1. Hf2S (dihafnium sulfide) (P6_3/mmc, no. 194), substitutional Ta on the Hf site, 1 in 16: PBE lattice constant a 3.366 Å, lattice constant c 11.78 Å, mean distance from the doped site to its 3 nearest neighbours 2.569 Å, change in volume per atom -1.061 %
2. MoV2TiO8 (P-1, no. 2): r2SCAN+rVV10 (remark: doubtful: it includes the strain energy of another functional's geometry) energy of formation -2.70 eV/atom
3. NiCuLa4O8 (Cmmm, no. 65): PET-OMat-S (machine-learned potential) volume 14.6 Å³/atom
4. rutile CrO2 (P42/mnm), (100) surface, 4.4 Å film: vdW-DF-cx work function 5.77 eV
5. RbYOS (Pmm2), Te substituting for S, 1 in 8: PBE theoretical widest gap near the Fermi level 1.185 eV, theoretical gap between filled and empty levels 1.185 eV
6. Pd4Se3S5 (R3): PBE (remark: doubtful: the cell and its end members may not have kept one structure) energy of mixing from PdSe2 and PdS2 in the Pa-3 structure 17.63 meV/atom
7. Ti4CN(100) surface (I-4m2, no. 119), 6.2 Å film: r2SCAN work function 3.50 eV
8. HgSiCSe (R3m), sheet, 1 layer: PBE+D3(BJ) work function 3.98 eV
9. NiPtGe2(010) surface (P2_1/c, no. 14), 14.8 Å film: PBEsol density of states within about 0.2 eV of the Fermi level 0.391 states/eV per atom
10. 3R-WS2 (R3m), sheet, 4 layers: LDA (remark: doubtful) electron affinity 3.82 eV
11. GeBi2Te4 (R3m, no. 160): MS2 (remark: doubtful: it includes the strain energy of another functional's geometry) energy of formation -0.15 eV/atom; vs measured: GeBi2Te4 (R-3m): formation enthalpy -0.2218 eV/atom (298 K, EMF)
12. ordered Ge0.5Si0.5O2(110) surface (I4_1md, no. 109), 8.6 Å film: r2SCAN electron affinity 5.36 eV